Calculated properties

PBEsol+D3(BJ) predicts that a nanosheet of Ga$_2$Te$_5$ (space group C2/m, no. 12) (N = 2 layers) has an E$_{vac}$ − E$_{VBM}$ of 4.69 eV. GGA-PBEsol predicts that a neutral O vacancy (next to 1 Bi and 2 In) in IrIn2BiO8 (space group Cmmm) (24-atom cell) (remark: not the ground state; doubtful: the moment doesn't fit the electron count, so bands are partly filled on this k-mesh) has a density of states N(E) averaged over approximately E$_F$ ± 0.4 eV of 0.364 states/eV per atom, a spin polarization around the Fermi energy of -2.63 %, a total spin magnetic moment of the cell of 2.484 μ_B and a largest atomic spin magnetic moment of 0.544 μ_B.